Computed values

BeCd$_2$ZnSe$_4$ (space group R3m) by r2SCAN+D3(BJ) => mean clamped-ion dielectric constant 6.300, directionally averaged long-wavelength refractive index 2.510
Si$_5$C$_3$ (space group Amm2), P = 8 GPa by DFT (PBEsol) => V/N 11.5 A^3/atom
Sc$_3$IrGa$_5$ (space group P$\bar{6}$2m) by HSE06 hybrid DFT => computed VBM–CBM gap 0.00 eV
SrBaBr$_2$ (space group R$\bar{3}$m), with the lattice vectors of SrCaBr$_2$ by HSE06 hybrid DFT => computed VBM–CBM gap 0.00 eV
V2PtGa (space group P4/mmm) by MS-PBEl => V/N 13.9 A^3/atom
LaPbO$_2$Br (space group I4mm), (001) plane strained biaxially by -1% by r2SCAN meta-GGA => E$_{strained}$ − E$_{unstrained}$ 1.744 meV atom⁻¹, mean in-plane stress (negative in compression) -1.258 GPa
Sn$_6$SiO$_8$ (space group F$\bar{4}$3m) by r2SCAN meta-GGA => ΔE$_f$ -1.67 eV atom⁻¹
Cs2KRbAu4Se4 (space group Imm2), -1% uniaxial strain along [100] by r2SCAN meta-GGA (remark: without LO-TO splitting) => highest-frequency Γ mode without LO–TO splitting 230 cm⁻¹